When LuGa₂AlSe₆ (space group No. 146) is calculated with optB88-vdW, the hole mass (harmonic mean over directions) is 0.853 m_e. We ran revTPSS on Ge3Si3N8 (space group R3) (-3.6% uniaxial strain along [0001]) (remark: doubtful) and found that its hole mass (harmonic mean over directions) is 1.259 m_e. We ran PBE+D3(BJ) on Sn2S3Se (space group Pm) (+1% biaxial strain in the (100) plane) and found that its hole mass (harmonic mean over directions) is 0.593 m_e, its energy relative to the unstrained cell is 1.847 meV/atom and its mean in-plane stress, positive in tension is 1.345 GPa. When La₃TaO₇ (space group No. 65) ((001) plane strained biaxially by -1%) is calculated with DFT (PBE), the hole mass (harmonic mean over directions) is 2.101 m_e, the energy relative to the unstrained cell is 2.296 meV/atom and the mean in-plane stress, positive in tension is -2.154 GPa. We ran DFT (PBEsol) on Si₂GeO₆ (space group No. 21) ((100) plane strained biaxially by +2%, remaining dimensions unchanged) (remark: doubtful) and found that its hole mass (harmonic mean over directions) is 2.883 m_e. We ran DFT (PBEsol) on Sr3HfTi2O9 (space group P4/mmm) (at 5 GPa) and found that its hole mass (harmonic mean over directions) is 1.214 m_e. When Ca3ZnF8 (space group Cmmm) (-1.2% biaxial strain in the (100) plane) is calculated with DFT (PBEsol) (remark: doubtful), the hole mass (harmonic mean over directions) is 4.018 m_e. When Mg3SSeTe (space group P3m1) is calculated with DFT (PBE), the hole mass (harmonic mean over directions) is 0.519 m_e. We ran r²SCAN+rVV10 on HfZr2SiO8 (space group Amm2) (remark: doubtful) and found that its hole mass (harmonic mean over directions) is 2.189 m_e. We ran PBE+D3(BJ) on Cd₅ZnS₆ (space group No. 146) ((0001) plane strained biaxially by -3%, remaining dimensions unchanged) and found that its hole mass (harmonic mean over directions) is 0.371 m_e. When scandium oxysulfide (space group No. 194) (under uniaxial strain of +1.5% in the [11̄00] direction, other dimensions fixed) is calculated with DFT (PBEsol), the hole mass (harmonic mean over directions) is 0.831 m_e, the energy relative to the unstrained cell is 1.933 meV/atom and the uniaxial stress, positive in tension is 3.423 GPa. We ran DFT (PBE) on a sheet of ordered GaSe₀.₇₅S₀.₂₅ (remark: doubtful) and found that its hole mass (harmonic mean over directions) is 2.717 m_e. We ran DFT (PBEsol) on CuAlTi₂O₆ (space group No. 146) ((0001) plane strained biaxially by -2.25%) (remark: doubtful) and found that its hole mass (harmonic mean over directions) is 3.351 m_e. We ran PBE+D3(BJ) on antimony selenoiodide (space group No. 62) (uniaxially strained by +1% along [100]) (remark: doubtful) and found that its hole mass (harmonic mean over directions) is 0.619 m_e. We ran vdW-DF-C09 on InSb₃S₆ (space group No. 160) and found that its hole mass (harmonic mean over directions) is 0.423 m_e. When a sheet of ordered Mo₀.₂₅W₀.₇₅S₂ is calculated with GFN1-xTB (tight binding) (remark: doubtful), the hole mass (harmonic mean over directions) is 1.159 m_e.